Task: estimate the ωB97X-D3(BJ) result for gaseous dioxane⁺ (doublet, cation of: 1,4-dioxane).
Answer: net Hirshfeld charge on each CH2 fragment 0.26 e, Hirshfeld partial charge on each oxygen atom -0.03 e, spin population on each CH2 group (Hirshfeld) 0.11 and Hirshfeld spin population ρ_spin of each O 0.28